crystal; space group; method; refractive index at 589 nm (along a); refractive index at 589 nm (along b); refractive index at 589 nm (along c)
PO2F; P2_12_12_1, No. 19; r2SCAN+rVV10 shifted to the HSE06 gap; 1.54; 1.51; 1.59